Calculated properties

Crystal; System; Functional; Remark; Result
amorphous SiO2 with 4.1 OH per nm², carrying the product of O-H* + Mo(MeCp)(CO)2(NO) → O-Mo(CO)2(NO)* + MeCpH; H2 adsorbed, slab cell with a surface area of 1.45 nm²; r2SCAN+rVV10; "one patch of a glass that a learned potential made; the slab has a lower form"; "d_min(H_molecule–Mo_surface) 2.08 Å; maximum H–H bond elongation in the adsorbed molecule relative to the free molecule 4 %; total Bader charge of the adsorbed molecule 0.01 e"
OH-terminated a-HfO2 (6.7 groups/nm²) following O–H* + Mo[N(CH3)2]4(g) → O–Mo[N(CH3)2]3* + HN(CH3)2(g); H2 adsorbed, slab cell with a surface area of 1.19 nm²; r2SCAN+rVV10; "one patch of a glass that a learned potential made; the precursor's own reaction is doubtful"; "d_min(H_molecule–Mo_surface) 3.14 Å; total Bader charge of the adsorbed molecule -0.01 e"
clean Mo(110) surface; "H2 adsorbed on a full inhibitor layer of methanesulfonic acid (bound by MeSO3H → CH3SO3* + ½ H2; 5.9 per nm²), slab cell with a surface area of 1.54 nm²"; r2SCAN+rVV10; -; "d_min(H_molecule–Mo_surface) 1.91 Å; maximum H–H bond elongation in the adsorbed molecule relative to the free molecule 9 %; total Bader charge of the adsorbed molecule -0.02 e"
amorphous MoO3 with 4.1 OH per nm² (a model of molybdenum's native oxide), carrying the product of O-H* + Mo(NMe2)4 → O-Mo(NMe2)3* + HNMe2; H2 adsorbed, slab cell with a surface area of 1.46 nm²; r2SCAN+rVV10; "includes a rearrangement of the surface; its electronic state is in doubt; one patch of a glass that a learned potential made; the precursor's own reaction is doubtful"; "d_min(H_molecule–Mo_surface) 2.20 Å; total Bader charge of the adsorbed molecule 0.03 e"